Simulation summary

When Sr5In (Pnma) is calculated with r²SCAN, the highest magnetic moment on any atom is 0.21 μ_B, the saturation magnetic polarisation Js is 0.03 T and the spin polarization ratio at the Fermi energy (absolute value) is 26 %.